Simulation summary

TiLaGe3 (space group P6_3/mmc); DFT (r2SCAN); phonon free energy F_ph(50 K) 30 meV/atom; phonon free energy F_ph(100 K) 27 meV/atom; phonon free energy F_ph(200 K) 8 meV/atom; phonon free energy F_ph(298 K) -22 meV/atom; phonon free energy F_ph(600 K) -155 meV/atom; phonon free energy F_ph(1000 K) -392 meV/atom